compound & case & functional & remark & result \\
\hline
bare Ru(0001) & tetrakis(dimethylamido)hafnium adsorbed on a full inhibitor layer of (dimethylamino)dimethyl(octyl)silane (bound by SiMe2(nOct)(NMe2) → SiC12H28N* + ½ H2; 1.9 per nm²), 1.57 nm² cell & transition-state theory on r²SCAN+rVV10 & not checked against measurements; may include the layer's own decomposition; with estimated vibrations & log10(A$_{des}$ / s⁻¹) for molecular desorption at 250 °C 19.1 \\
AlN(0001), with NH2 on three in four of the top Al atoms and NH3 on the rest, carrying the product of N-H* + Mo(NMe2)4 → N-Mo(NMe2)3* + HNMe2 & H2 adsorbed, 1.00 nm² cell & transition-state theory on r²SCAN+rVV10 & not checked against measurements; the polar slab has an unscreened field; the precursor's own reaction is doubtful; the reference surface relaxed to a lower form & log10(A$_{des}$ / s⁻¹) for molecular desorption at 250 °C 12.4; common logarithm of k$_{des}$ in s⁻¹ for the molecularly adsorbed species leaving intact at 150 °C 12.4; common logarithm of k$_{des}$ in s⁻¹ for the molecularly adsorbed species leaving intact at 250 °C 12.5; common logarithm of k$_{des}$ in s⁻¹ for the molecularly adsorbed species leaving intact at 350 °C 12.4; common logarithm of k$_{des}$ in s⁻¹ for the molecularly adsorbed species leaving intact at 450 °C 12.4 \\